C$_{12}$H$_{12}$Cu$_2$N$_8$ (space group P2$_1$/c, No. 14) by r2SCAN+SOC -> valence-band spin splitting Δ$_v$ 0.00 meV, spin-splitting parameter α of the valence band 0.00 eV Å, magnitude of the conduction-band spin splitting 0.00 meV, SOC-induced spin-splitting parameter α (conduction band) 0.00 eV Å
LaCuOSe (space group P4/nmm) by r2SCAN+SOC -> valence-band spin splitting Δ$_v$ 0.00 meV, spin-splitting parameter α of the valence band 0.00 eV Å, magnitude of the conduction-band spin splitting 0.00 meV, SOC-induced spin-splitting parameter α (conduction band) 0.00 eV Å
KCeAgSe3 (space group P21/m) by r2SCAN+SOC -> valence-band spin splitting Δ$_v$ 0.00 meV, spin-splitting parameter α of the valence band 0.00 eV Å, magnitude of the conduction-band spin splitting 0.00 meV, SOC-induced spin-splitting parameter α (conduction band) 0.00 eV Å
RbTl$_2$TaCl$_8$ (space group P2/m, No. 10) by r2SCAN+SOC -> valence-band spin splitting Δ$_v$ 0.00 meV, spin-splitting parameter α of the valence band 0.00 eV Å, magnitude of the conduction-band spin splitting 0.00 meV, SOC-induced spin-splitting parameter α (conduction band) 0.00 eV Å
Bi4Po2O9Br2 (space group P4mm) by r2SCAN+SOC -> valence-band spin splitting Δ$_v$ 1 meV, magnitude of the conduction-band spin splitting 1 meV, SOC-induced spin-splitting parameter α (conduction band) 0.12 eV Å
PtSi3As2 (space group P1) by r2SCAN+SOC -> valence-band spin splitting Δ$_v$ 26 meV, magnitude of the conduction-band spin splitting 3 meV, SOC-induced spin-splitting parameter α (conduction band) 0.18 eV Å
ZnGaF$_5$ (space group Immm, No. 71) by r2SCAN+SOC -> valence-band spin splitting Δ$_v$ 0.00 meV, spin-splitting parameter α of the valence band 0.00 eV Å, magnitude of the conduction-band spin splitting 0.00 meV, SOC-induced spin-splitting parameter α (conduction band) 0.00 eV Å
KCu$_4$AsS$_4$ (space group P2$_1$, No. 4) by r2SCAN+SOC -> valence-band spin splitting Δ$_v$ 41 meV, spin-splitting parameter α of the valence band 0.36 eV Å, magnitude of the conduction-band spin splitting 0.00 meV, SOC-induced spin-splitting parameter α (conduction band) 0.07 eV Å